When Mg2Zn2SSe3 in #156 is calculated with PBEsol, the static dielectric constant is 8.5.

We ran PBE on TaWCo6 in #187 (-3% strain along the [0001] axis, no transverse cell relaxation) and found that its average DOS within approximately ±0.2 eV of the Fermi level is 0.872 states/eV per atom.

When ZrNi4Zn in #216 (+1.6% isotropic strain within the (110) plane) is calculated with PET-OMat-S (machine-learned potential), the atomic volume is 13.2 Å³/atom.

We ran PBEsol on Li2TaNbS6 in #148 (-0.5% strain applied along the [0001] axis) and found that its mean transverse normal strain is 0.178 %.

When TiMoRe2 in #225 (constrained to the TiMoMn2 lattice) is calculated with PBE, the min. optical phonon freq. at Γ (imag. as negative) is 220.3 1/cm.

We ran PET-OMat-S (machine-learned potential) on GaScAlN3 in #107 and found that its incompressibility is 210 GPa.

We ran r2SCAN on LaNi2Sn2 in #139 (8 GPa) and found that its volumetric strain is -6.836 %.

We ran LDA (VWN) on CaPd2Ge2 in I4/mmm (+3% biaxial strain in the (001) plane) and found that its average DOS within approximately ±0.2 eV of the Fermi level is 0.534 states/eV per atom.

We ran HSE06@PBE on ordered MoS0.5Se1.5 in #187 (-0.5% isotropic strain within the (0001) plane) and found that its calculated band gap is 0.85 eV.

When K4ScTaCl12 in #166 is calculated with PET-MAD-S 1.6 (machine-learned potential), the atomic volume is 28.7 Å³/atom.

When SiSn in R-3m (+2% biaxial strain in the (11-20) plane, other dimensions held) is calculated with PBEsol, the strain energy is 9.569 meV per atom and the mean biaxial stress (tension positive) is 2.737 GPa.

When TiWIr2 in #123 is calculated with PBEsol, the average DOS within approximately ±0.2 eV of the Fermi level is 0.848 states/eV per atom and the mean Fermi speed is 4.444 10⁵ m/s.

When PtNiGeSi in Pm (-1% biaxial strain in the (100) plane) is calculated with PBEsol, the longest Pt bond length in the first coordination shell is 2.970 angstrom and the lattice strain Δd/d0 of the (100) planes is 0.998 %.

When ZnLi in Pm-3m is calculated with WC+SOC, the average DOS within approximately ±0.2 eV of the Fermi level is 0.306 states/eV per atom and the mean Fermi speed is 10.57 10⁵ m/s.

We ran PBE on Ru3O in #163 (constrained to the Mo3O lattice) and found that its calculated band gap is 0.00 eV.

When In3Ga4AlAs8 in #6 is calculated with PET-OMat-S (machine-learned potential), the atomic volume is 25.9 Å³/atom.